DFT results

Compound; Space group; Functional; Remark; Magnetization M [μB per atom]
Sc4As2S3; Cm; r2SCAN+rVV10; -; 0.0
Cu2BeO4; Pnma; r²SCAN; -; 0.0
Cs2EuO2; P-1; r²SCAN; the magnetic order is undecided; 1.3
lithium triborate; P21; r²SCAN; -; 0.0
MnNiSi2; P21; r²SCAN; -; 0.0
CaCuO2; I41/amd; r2SCAN+U; -; 0.0
V5S6; P6322; r²SCAN; -; 0.1
TiTa7Fe4Ir6Sn8; P-4m2; r²SCAN; -; 0.0
WIr3Si4; C2/m; r²SCAN; -; 0.0
CaZnSnN2; Pbcn; r²SCAN; -; 0.0
silica; I-42d; r²SCAN; -; 0.0
VAs; P63/mmc; r²SCAN; -; 0.0
MgHf4B6; P-6m2; r²SCAN; -; 0.0
Mg5CrAs4; P-3m1; r2SCAN+rVV10; the magnetic order is undecided; 0.4
Ag2RhSiSe5; P-1; HSE06+D3; -; 0.0
YMo2N5; Pmmn; r²SCAN; -; 0.0
Ba2TiSiO6; P-3m1; r²SCAN; -; 0.0
Li2V3O5; P41; r2SCAN+U; -; 0.0
Sr2GaOsO6; R-3; HSE; -; 0.1
Ti4Ru3Cu3; P21/m; r²SCAN; -; 0.0
orthorhombic rubidium ferrite; -; r2SCAN+U; -; 0.0
BaFe2O4; I41/a; r²SCAN; -; 0.0
SrMn3HfN5; R3m; r²SCAN; the magnetic order is undecided; 0.0
CaHf5Pd; P1; r²SCAN; -; 0.0